Computed values

- PbCa₂F₆ (No. 174): r2SCAN+rVV10 ΔE_f -3.69 eV atom⁻¹
- Ca₁₅SnC₁₆N₃₂ (No. 166): B3LYP net magnetization 0.00 μB per atom
- MgSi₄C₄O (No. 160): HSEsol ΔE_f -0.78 eV atom⁻¹
- Al₂Ga₂Zn₃HgAs₄S₄ (No. 1): r²SCAN V/N 21.9 Å3/atom
- Li19Ga8C48 (P-3m1): r2SCAN+rVV10 V/N 10.2 Å3/atom
- MnCo₃Se₂S₆ (No. 148): r²SCAN G 53 GPa, Young's modulus 135 GPa
- CsSrRu4As4 (P4/mmm), (001) surface: PBEsol WF 1.13 eV
- Sn₆Mg₂Na₄B₉N₉Se₁₆ (No. 156): r2SCAN+rVV10 V/N 18.5 Å3/atom
- LiCuO (I4/mmm): r²SCAN net magnetization 0.00 μB per atom
- HfY₂S₅ (No. 62): a fit to the RPA's screening (on r2SCAN's bands) screening parameter 1.34 Å⁻¹
- SnHgAg₂Se₃S (No. 8): r2SCAN+rVV10 net magnetization 0.00 μB per atom
- calcium perrhenate (No. 82), (1 2 3) face: r²SCAN (remark: perhaps lowered by a distortion) surface energy 0.24 J/m2
- Ca₂Sr₂Ba₂RbH₅S₄ (No. 139): r²SCAN mass density 3.34 g/cm^3, E_coh 3.73 eV atom⁻¹
- ZnCdSeS (No. 33): r²SCAN G 23 GPa, Young's modulus 60 GPa
- MgRhSn2 (P21/c), (100) surface: r²SCAN WF 4.17 eV
- ZnAg₂SiO₄ (No. 7): r²SCAN mass density 5.97 g/cm^3, ΔE vs. competing phases 15 meV per atom, E_coh 4.51 eV atom⁻¹
- WCu₄O₅ (No. 129): r2SCAN+U+rVV10 net magnetization 0.00 μB per atom
- PtRu₂Ti₂Te (No. 119): r²SCAN net magnetization 0.00 μB per atom
- Pd₃FeV₂ (No. 123): r²SCAN ΔE_f -0.12 eV atom⁻¹
- Hg₄MgSeS₄ (No. 82): r²SCAN ε_elec from r2SCAN 8.33
- ilmenite-type lithium metaarsenate: r2SCAN+rVV10 energy separation to the next conduction band at the CBM 1.99 eV, closest approach in energy of the top valence band to the next lower band around the VBM 0.00 eV, effective hole mass m_h* along the direction of smallest mass 3.11 mₑ, highest hole effective mass in any crystal direction 6.39 mₑ, abs(E_v↑ − E_v↓) 0.00 eV, VB1–VB2 splitting at the VBM 0.14 eV
- AlGa₃P₄ (No. 215), (3 1 0) face: r²SCAN surface energy 1.17 J/m2
- Ni7Pd (Fm-3m): r²SCAN net magnetization 0.70 μB per atom
- Ca3LaO4 (Pm-3m), (211) surface: r²SCAN surface energy 0.85 J/m2
- Sn₂KCsO₃ (No. 166): r2SCAN+rVV10 bulk elastic modulus 35 GPa
- SnGe4Si (P42/n): r2SCAN+rVV10 G 42 GPa, Young's modulus 104 GPa
- lanthanum oxyiodide (No. 129): PBEsol temperature coefficient of the bandgap dE_g/dT around 300 K, excluding thermal expansion -0.679 meV/K, PBEsol high-frequency dielectric constant 4.60, static dielectric constant (PBEsol) 12.1, mean polar-mode phonon energy ħω from DFT-PBEsol 33 meV
- WCaN₂ (No. 187): r²SCAN net magnetization 0.00 μB per atom
- Y5Ge4Se14 (P1): r2SCAN+rVV10 V/N 24.3 Å3/atom
- LiCu3AlSbO6 (C2/c): HSE06 calculated E_g^dir 2.52 eV, calculated SOC-corrected band gap 2.50 eV
- Al₃InP₄ (No. 26), (1 0 0) face: r²SCAN surface energy 0.91 J/m2
- CsNb8O14 (C2/m), (001) surface: the study of adsorption in HSE06 (starting from r2SCAN's structures) energy of adsorption of CO from the Heyd–Scuseria–Ernzerhof (HSE06) functional -0.75 eV